DFT-HSE06 gives La$_{12}$Cu$_5$AlSi$_3$S$_{28}$ (P3) a theoretical energy gap including spin-orbit interaction of 2.68 eV.
DFT-HSE06 predicts that Y$_8$MnFe$_4$Sc$_2$GaO$_{24}$ (Cc) has a theoretical energy gap including spin-orbit interaction of 2.73 eV.
B3LYP predicts that Ca3YAlTi3O12 (Pc) has a theoretical energy gap including spin-orbit interaction of 4.68 eV, a density of 4.28 g/cm³ and an E$_{hull}$ (compound itself excluded from the hull) of 35 meV per atom.
r²SCAN+U predicts that BeMn8SiB10O24Te2 (P-4) has a theoretical energy gap including spin-orbit interaction of 4.05 eV.
B3LYP gives Ca$_3$DyAlTi$_3$O$_{12}$ (Pc) (remark: 4f levels left out) a theoretical energy gap including spin-orbit interaction of 4.67 eV.
DFT-HSE06 gives ordered Sr$_2$MgW$_{0.2}$Mo$_{0.8}$O$_6$ (P$\bar{1}$) a theoretical energy gap including spin-orbit interaction of 3.59 eV.
r²SCANh gives In$_2$S$_3$ (I4$_1$/amd) a theoretical energy gap including spin-orbit interaction of 2.01 eV, a density of 4.53 g/cm³ and an E$_{hull}$ (compound itself excluded from the hull) of -43 meV per atom. Experiment gives it a band gap of 2.1 eV and a density of 4.63 g/cm³ (β, 300 K).
DFT-HSE06 gives Y$_{11}$Sb$_5$O$_{28}$ (Pm) a theoretical energy gap including spin-orbit interaction of 3.46 eV.
DFT-HSE06 gives ordered Na$_{0.875}$Li$_{0.125}$CaAs (F$\bar{4}$3m) a theoretical energy gap including spin-orbit interaction of 2.30 eV, a density of 2.75 g/cm³ and an E$_{hull}$ (compound itself excluded from the hull) of 25 meV per atom.
DFT-HSE06 predicts that Pt8CrO4(SO4)7 (P-4) has a theoretical energy gap including spin-orbit interaction of 1.62 eV.
r²SCANh gives ordered Li$_3$Mg$_3$Ga$_{0.5}$Al$_{0.5}$P$_4$ (I$\bar{4}$m2) a theoretical energy gap including spin-orbit interaction of 1.98 eV, a density of 2.19 g/cm³ and an E$_{hull}$ (compound itself excluded from the hull) of 78 meV per atom.
DFT-HSE06 predicts that Sr2Ca2MnTiGe2O12 (P1) has a theoretical energy gap including spin-orbit interaction of 2.95 eV.